First-principles data

DFT-PBEsol run on Cu2 Hf1 P2 in P-3m1, #164 finished: volume per atom = 14.8 Å³ per atom
DFT-PBEsol run on PdTe in P42/m finished: unit cell dimension a = 7.144 angstrom, lattice parameter c = 7.415 angstrom
DFT-r2SCAN run on In3ScAl2N6 in P31m, Sn substituting for In, 1 in 9 finished: unit cell dimension a = 5.874 angstrom, lattice parameter c = 5.463 angstrom, doped-site bond distance d_avg, averaged over the 4 nearest neighbours = 2.075 angstrom, change in cell volume per atom = 0.486 %
SevenNet-0 (machine-learned potential) run on L10 TiGa in P4/mmm, neutral O interstitial, 32-atom cell, Ga-rich finished: energy of formation = -3.02 eV